Computed values

gas-phase reaction MoCp2 + Si(OH)(CH3)(OSiH3)2 → MoH(OSi(CH3)(OSiH3)2)Cp2, second reactant: a molecular model of a silanol beside a methyl; surface modeled: a low-k organosilicate by PBE0-D3(BJ)//ωB97X-D3(BJ) (remark: not checked against measurements) → Δ$_{r}$H(298 K) -115.4 kJ mol⁻¹
gas-phase protolysis Co(EtCp)2 + HI → Co(EtCp)I + EtCpH, EtCpH: 1-ethylcyclopentadiene by ωB97M-V//ωB97X-D3(BJ) (remark: this method missed its lab check on transition metals' reaction enthalpies) → Δ$_{r}$H(298 K) -20.1 kJ mol⁻¹, reaction Gibbs energy Δ$_{r}$G at 100 °C and 1 bar -49.2 kJ mol⁻¹, reaction Gibbs energy Δ$_{r}$G at 200 °C and 1 bar -56.0 kJ mol⁻¹, reaction Gibbs energy Δ$_{r}$G at 300 °C and 1 bar -62.4 kJ mol⁻¹, reaction Gibbs energy Δ$_{r}$G at 400 °C and 1 bar -68.4 kJ mol⁻¹
gas-phase proton-transfer reaction PtCl2(CO)2 + H2O2 → Pt(OOH)Cl(CO)2 + HCl by ωB97M-V//ωB97X-D3(BJ) (remark: this method missed its lab check on transition metals' reaction enthalpies) → Δ$_{r}$H(298 K) 60.7 kJ mol⁻¹, reaction Gibbs energy Δ$_{r}$G at 100 °C and 1 bar 64.2 kJ mol⁻¹, reaction Gibbs energy Δ$_{r}$G at 200 °C and 1 bar 65.1 kJ mol⁻¹, reaction Gibbs energy Δ$_{r}$G at 300 °C and 1 bar 65.8 kJ mol⁻¹, reaction Gibbs energy Δ$_{r}$G at 400 °C and 1 bar 66.4 kJ mol⁻¹
gas-phase ligand exchange via proton transfer Ta(CH$_{3}$)$_{3}$Cl$_{2}$ + CH$_{3}$C(O)OH → Ta(CH$_{3}$C(O)O)(CH$_{3}$)$_{2}$Cl$_{2}$ + CH$_{4}$ by PBE0-D3(BJ)//ωB97X-D3(BJ) (remark: the same calculation in ωB97M-V missed its lab check on transition metals' reaction enthalpies) → Δ$_{r}$H(298 K) -146.0 kJ mol⁻¹
the gas-phase oxidative addition MoI4 + CH3OH → MoH(CH3O)I4 by PBE0-D3(BJ)//ωB97X-D3(BJ) (remark: the same calculation in ωB97M-V missed its lab check on transition metals' reaction enthalpies) → Δ$_{r}$H(298 K) 73.5 kJ mol⁻¹
gas-phase protonolysis Al(CH$_{3}$CH(CH$_{3}$)O)(CH$_{3}$)$_{2}$ + HBr → Al(CH$_{3}$CH(CH$_{3}$)O)(CH$_{3}$)Br + CH$_{4}$ by PW6B95-D3(BJ)//ωB97X-D3(BJ) → Δ$_{r}$H(298 K) -171.6 kJ mol⁻¹
the gas-phase insertion ReCl5 + SiF2 → Re(SiClF2)Cl4 by r2SCAN-D4//ωB97X-D3(BJ) (remark: the same calculation in ωB97M-V missed its lab check on transition metals' reaction enthalpies; strong spin-orbit coupling is left out) → Δ$_{r}$H(298 K) -215.1 kJ mol⁻¹
gas-phase formation of RuH$_{4}$F and SiH$_{3}$F from RuH$_{3}$F$_{2}$ and SiH$_{4}$ via ligand exchange by ωB97M-V//ωB97X-D3(BJ) (remark: not checked against measurements) → Δ$_{r}$H(298 K) -126.0 kJ mol⁻¹, reaction Gibbs energy Δ$_{r}$G at 100 °C and 1 bar -131.1 kJ mol⁻¹, reaction Gibbs energy Δ$_{r}$G at 200 °C and 1 bar -132.5 kJ mol⁻¹, reaction Gibbs energy Δ$_{r}$G at 300 °C and 1 bar -133.8 kJ mol⁻¹, reaction Gibbs energy Δ$_{r}$G at 400 °C and 1 bar -135.2 kJ mol⁻¹
Sn(CH$_{2}$)(CH$_{3}$)$_{3}$ + OH abstraction channel of the gas-phase O + Sn(CH$_{3}$)$_{4}$ reaction by PBE0-D3(BJ)//ωB97X-D3(BJ) → Δ$_{r}$H(298 K) -6.4 kJ mol⁻¹
protonolysis reaction RhHF$_{5}$(g) + H$_{2}$(g) → RhH$_{2}$F$_{4}$(g) + HF(g) by r2SCAN-D4//ωB97X-D3(BJ) (remark: the same calculation in ωB97M-V missed its lab check on transition metals' reaction enthalpies; a species has a lower, rearranged form; a species is a high-lying quartet, not what would really form) → Δ$_{r}$H(298 K) -3.3 kJ mol⁻¹
protonolysis reaction CuCl(g) + HBr(g) → CuBr(g) + HCl(g) by ωB97M-V//ωB97X-D3(BJ) (remark: this method missed its lab check on transition metals' reaction enthalpies) → Δ$_{r}$H(298 K) -23.8 kJ mol⁻¹, reaction Gibbs energy Δ$_{r}$G at 100 °C and 1 bar -23.6 kJ mol⁻¹, reaction Gibbs energy Δ$_{r}$G at 200 °C and 1 bar -23.5 kJ mol⁻¹, reaction Gibbs energy Δ$_{r}$G at 300 °C and 1 bar -23.5 kJ mol⁻¹, reaction Gibbs energy Δ$_{r}$G at 400 °C and 1 bar -23.4 kJ mol⁻¹
protonolysis reaction TiClI$_{3}$(g) + HCl(g) → TiCl$_{2}$I$_{2}$(g) + HI(g) by PBE0-D3(BJ)//ωB97X-D3(BJ) (remark: the same calculation in ωB97M-V missed its lab check on transition metals' reaction enthalpies) → Δ$_{r}$H(298 K) -7.0 kJ mol⁻¹
gas-phase protolysis of the aluminum complex Al(N(CH$_{3}$)$_{2}$)3 by CH$_{3}$SH to give Al(N(CH$_{3}$)$_{2}$)2(CH$_{3}$S) + HN(CH$_{3}$)$_{2}$ by ωB97M-V//ωB97X-D3(BJ) → Δ$_{r}$H(298 K) -15.1 kJ mol⁻¹, reaction Gibbs energy Δ$_{r}$G at 100 °C and 1 bar -22.7 kJ mol⁻¹, reaction Gibbs energy Δ$_{r}$G at 200 °C and 1 bar -24.5 kJ mol⁻¹, reaction Gibbs energy Δ$_{r}$G at 300 °C and 1 bar -26.2 kJ mol⁻¹, reaction Gibbs energy Δ$_{r}$G at 400 °C and 1 bar -27.8 kJ mol⁻¹
protonolysis reaction Ti(OH)$_{3}$Cl(g) + H$_{2}$O(g) → Ti(OH)$_{4}$(g) + HCl(g) by PBE0-D3(BJ)//ωB97X-D3(BJ) (remark: the same calculation in ωB97M-V missed its lab check on transition metals' reaction enthalpies) → Δ$_{r}$H(298 K) 35.2 kJ mol⁻¹
the gas-phase protolysis Ta(CH3)3Cl2 + CH3OH → Ta(CH3O)(CH3)2Cl2 + CH4 by PW6B95-D3(BJ)//ωB97X-D3(BJ) (remark: the same calculation in ωB97M-V missed its lab check on transition metals' reaction enthalpies) → Δ$_{r}$H(298 K) -179.7 kJ mol⁻¹
the gas-phase protolysis WHCl5 + H2 → WH2Cl4 + HCl by r2SCAN-D4//ωB97X-D3(BJ) (remark: the same calculation in ωB97M-V missed its lab check on transition metals' reaction enthalpies) → Δ$_{r}$H(298 K) 35.5 kJ mol⁻¹
gas-phase protolysis ScCp2Cl + HBr → ScCp2Br + HCl by ωB97M-V//ωB97X-D3(BJ) (remark: this method missed its lab check on transition metals' reaction enthalpies) → Δ$_{r}$H(298 K) -5.6 kJ mol⁻¹, reaction Gibbs energy Δ$_{r}$G at 100 °C and 1 bar -1.7 kJ mol⁻¹, reaction Gibbs energy Δ$_{r}$G at 200 °C and 1 bar -0.5 kJ mol⁻¹, reaction Gibbs energy Δ$_{r}$G at 300 °C and 1 bar 0.7 kJ mol⁻¹, reaction Gibbs energy Δ$_{r}$G at 400 °C and 1 bar 1.9 kJ mol⁻¹
gas-phase SiHCl3 activation by RhCl(PF3) through oxidative addition to yield RhH(SiCl3)Cl(PF3) by ωB97M-V//ωB97X-D3(BJ) (remark: this method missed its lab check on transition metals' reaction enthalpies) → Δ$_{r}$H(298 K) -168.6 kJ mol⁻¹, reaction Gibbs energy Δ$_{r}$G at 100 °C and 1 bar -101.3 kJ mol⁻¹, reaction Gibbs energy Δ$_{r}$G at 200 °C and 1 bar -82.4 kJ mol⁻¹, reaction Gibbs energy Δ$_{r}$G at 300 °C and 1 bar -63.7 kJ mol⁻¹, reaction Gibbs energy Δ$_{r}$G at 400 °C and 1 bar -45.0 kJ mol⁻¹
gas-phase formation of VO(SiHCl$_{2}$)Cl$_{2}$ and HCl from VOCl$_{3}$ and SiH$_{2}$Cl$_{2}$ by silylation by CCSD(T)//ωB97X-D3(BJ) (remark: not checked against measurements; a species has a lower, rearranged form) → Δ$_{r}$H(298 K) 97.0 kJ mol⁻¹
gas-phase formation of Ti(CH$_{3}$)$_{4}$ and Al(CH$_{3}$)$_{2}$I from Ti(CH$_{3}$)$_{3}$I and Al(CH$_{3}$)$_{3}$ via ligand exchange by ωB97M-V//ωB97X-D3(BJ) (remark: not checked against measurements) → Δ$_{r}$H(298 K) 26.3 kJ mol⁻¹, reaction Gibbs energy Δ$_{r}$G at 100 °C and 1 bar 25.6 kJ mol⁻¹, reaction Gibbs energy Δ$_{r}$G at 200 °C and 1 bar 25.3 kJ mol⁻¹, reaction Gibbs energy Δ$_{r}$G at 300 °C and 1 bar 24.9 kJ mol⁻¹, reaction Gibbs energy Δ$_{r}$G at 400 °C and 1 bar 24.5 kJ mol⁻¹
the gas-phase ligand exchange RhHF5 + BH3 → RhH2F4 + BH2F by PW6B95-D3(BJ)//ωB97X-D3(BJ) (remark: not checked against measurements; a species has a lower, rearranged form; a species is a high-lying quartet, not what would really form) → Δ$_{r}$H(298 K) -220.8 kJ mol⁻¹
gas-phase ligand exchange via proton transfer MoBr$_{4}$ + HN(CH$_{3}$)$_{2}$ → Mo(N(CH$_{3}$)$_{2}$)Br$_{3}$ + HBr by PW6B95-D3(BJ)//ωB97X-D3(BJ) (remark: the same calculation in ωB97M-V missed its lab check on transition metals' reaction enthalpies) → Δ$_{r}$H(298 K) 21.5 kJ mol⁻¹
the gas-phase protolysis CrO2Cl2 + N2H4 → CrO2(NH2NH)Cl + HCl by CCSD(T)//ωB97X-D3(BJ) (remark: the same calculation in ωB97M-V missed its lab check on transition metals' reaction enthalpies) → Δ$_{r}$H(298 K) -26.1 kJ mol⁻¹
the gas-phase abstraction SiCl(CH3)3 + SiCl3 → Si(CH3)3 + SiCl4 by PW6B95-D3(BJ)//ωB97X-D3(BJ) → Δ$_{r}$H(298 K) 40.0 kJ mol⁻¹